{"compound": "adsorbate-free Si(100) with buckled Si-Si dimers in a p(2×2) arrangement", "system": "surface Si atom (bonded to H and 3 Si; 0.3 Å below the adsorbate-free surface's top heavy atom) beside reacted SiH3(NiPr2) (split into C6H16NSi (on Si) and H (on Si)), coverage 0.85 per nm²", "method": "HSE06 ΔSCF on r²SCAN+rVV10 geometries", "remark": "its lab check passed, but had no case like this; other products may be lower", "silicon 2p3/2 ionisation energy referred to the adsorbate-free surface's vacuum level after calibration against a single measured line [eV]": 104.27, "Si 2p3/2 binding energy shift relative to the substrate peak [eV]": -0.02}